Calculated properties

| Compound | Case | Functional | Remark | Defect-induced C 1s BE shift without final-state effects (mean of 2 atoms 3.0 Å from the defect center) [eV] | Initial-state ΔBE(C 1s) due to the defect (avg. of 3 atoms, lower ΔBE of 2 site types 3.1 Å from defect center) [eV] | Initial-state C 1s core-level shift (CLS) in binding energy due to the defect for a single atom at 3.1 Å from its centre (higher in value of 2 inequivalent sites there) [eV] | Defect-induced C 1s BE shift without final-state effects (one atom 3.2 Å from the defect center, lower signed value of the 2 site types there) [eV] | Average initial-state C 1s BE shift due to the defect for the 2 atoms in the higher-valued of 2 groups 3.2 Å from its center [eV] | Initial-state O 1s XPS shift produced by the defect at a single atomic site 3.4 Å from its center [eV] |
|---|---|---|---|---|---|---|---|---|---|
| SiO2 on the polar faces of 4H-SiC | C vacancy (charge 0; 1.3 Å into the 4H-SiC from the interface at the Si face (0001) of 4H-SiC; nearest its centre are O at 1.1 Å, Si at 1.8 Å and Si at 1.9 Å) in a stack | PBEsol on HSE06 geometries | atoms' shifts narrowly missed their lab check; one small model of the interface; atoms move off their sites | 0.37 | -0.03 | 0.58 | -0.21 | -0.11 | -0.06 |